Simulation summary

unimolecular rate theory on PBE0-D3(BJ) predicts that gaseous Ta(CH3O)5 (10 Pa in 100 Pa of N2) (remark: the same calculation in ωB97M-V missed its lab check on main-group rates; faster routes may be missing) has a log10 of the summed rate of all one-step unimolecular decomposition pathways in s⁻¹ at 100 °C of -15.3, a log10 of the summed rate of all one-step unimolecular decomposition pathways in s⁻¹ at 200 °C of -8.1, a log10 of the summed rate of all one-step unimolecular decomposition pathways in s⁻¹ at 300 °C of -4.4, a log10 of the summed rate of all one-step unimolecular decomposition pathways in s⁻¹ at 400 °C of -1.9 and a T_dec (total one-step unimolecular decomposition rate = 0.01 s⁻¹) of 395 °C.
LAK on r2SCAN geometries predicts that an O atom (bonded to 2 In, 1 Ga and 1 Zn at 1.85 to 2.49 Å) in a-InGaZnO4 (defect-free, melt-quenched sample 1) (remark: such values missed their lab check; a learned potential made the glass) has a ¹⁷O NMR quadrupolar coupling parameter C_Q of 3.11 MHz.
HSE06 gives interstitial hydrogen in amorphous indium zinc oxide (In:Zn = 1:3) (averaged over sites) (remark: a learned potential made the glass; not checked against measurements; only 7 of 28 sites gave a value; in r2SCAN it would probably ionise first at some sites; a larger cell would probably lower r2SCAN's barrier at most sites) a min. single-hop energy barrier for hydroxyl formation from H bound to metal, charge state -1 of 1.05 eV.
r2SCAN gives C interstitial at the (111) CTB in Cu (#225) a Bader charge of C at the lowest-energy site in the fault of -1.01 e, a shortest interatomic distance from C at its lowest-energy position in the fault of 1.907 Å, a Bader charge on C in the bulk-like region far from the fault of -1.01 e, a shortest interatomic distance to C at a site far from the fault of 1.906 Å and a relaxation volume far from the fault of 9.6 Å3.
HSE06 gives indium atom replacing tellurium in a free-standing 2H-MoTe2 monolayer (remark: not checked against measurements) a neutral formation energy referenced to solid In and solid Te of 2.38 eV.
DLPNO-CCSD(T)/CBS//B3LYP-D4 plus ωB97M-V/SMD solvation gives the aqueous cleavage of the Si-N bond of SiF3-NHSiH3 (a cluster model of silicon nitride) by HF (3 further explicit waters, etchant at 1 mol/L, associative path) (remark: this method missed its lab check; ωB97M-V's Si-N barriers are far below those from measured etch rates) a Gibbs energy of activation at 25 °C taken as the largest increase from the reactants or any preceding minimum of 47.2 kJ/mol and a per-bond log10 TST rate (rate in s⁻¹) for 1 M etchant at T = 25 °C of 4.5.
HSE06 predicts that H interstitial near the interface of SiO2 and Si0.75Ge0.25(001) strained to Si (on the a-SiO2 side, 2.0 Å from interface 2, bonds: 1 O at charge +1, 1 H at charge -1) (remark: one site in one model; a metastable level; the defect moves or rebonds away from this site; its depth differs with its charge; this method missed its lab check) has an ε(0/-1) − E_VBM, Si0.75Ge0.25 of 0.59 eV, a distance below the Si0.75Ge0.25 CBM of the Fermi level at which charge states 0 and -1 have equal formation energy of 0.32 eV, an Et − Ev (0/-1), a-SiO2 of 4.86 eV and a CTL (0/-1) depth below the a-SiO2 CBM of 2.61 eV.
r2SCAN+rVV10//rev-vdW-DF2 predicts that the dissociation step C2(a) → 2 C(a) on HfN(100) with an outermost layer of Hf and N atoms (remark: not checked against measurements; the program warned about an electronic state) has a ΔE_rxn (species adsorbed separately) of 1.32 eV.